Calculated properties

Pd3 Se1 Te3 in #8 by SG4 (remark: doubtful: it includes the strain energy of another functional's geometry) → energy of mixing from Pd3Te4 and Pd3Se4 in the C2/m structure 8.234 meV/atom
Fe1 Pt1 Rh2 in #119 by SevenNet-0 (machine-learned potential) → volume 14.0 Å³/atom